First-principles data

* bare bixbyite In2O3(111), I atom (bonded to 2 In of the surface) of reacted SiH2I2 (split into H2ISi (on O) and I (on In)), coverage 0.56 per nm²: r²SCAN+rVV10 (remark: other products may be lower) shortest bond length I-In (to the surface) 3.04 Å, longest bond length I-In (to the surface) 3.10 Å, height above the adsorbate-free surface's top heavy atom 1.2 Å